Calculated properties

Calculations on the Ni_i defect in 4H-SiC in P63mc, hexagonal (4H polytype, neutral) with r2SCAN + T-matrix (remark: not checked against measurements) yield a phonon-scattering resonance frequency f_res of 4.9 THz.